low-cristobalite SiO2(101) carrying 4.9 Si-H moieties per nm², reaction Si-H* + Hf(MeCp)2Me(OMe) → Si-Hf(MeCp)2(OMe)* + CH4 (Hf(MeCp)2Me(OMe) = methoxo(methyl)bis(methylcyclopentadienyl)hafnium), simulation cell cross-section 1.63 nm² / r2SCAN+rVV10 (remark: not checked against measurements) / reaction energy from the separated reactants to the adsorbed products -0.95 eV / energy of the separated products relative to the separated reactants -0.79 eV / gaseous product desorption energy 0.17 eV
amorphous HfO2 with 6.7×10¹⁴ OH/cm², reaction [C7H7N]H* + Hf(NMe2)4 → [C7H7N]Hf(NMe2)3* + HNMe2 (Hf(NMe2)4 = tetrakis(dimethylamido)hafnium) at a full inhibitor layer of p-toluidine (bound by toluidine + OH* → C7H8N* + H2O; 4.2 per nm²), less one molecule per cell,, simulation cell cross-section 1.19 nm² / ωB97M-V//r2SCAN+rVV10 (remark: not checked against measurements; one patch of a glass that a learned potential made; other bonds change too) / reaction energy from the separated reactants to the adsorbed products 0.37 eV / energy of the separated products relative to the separated reactants -0.43 eV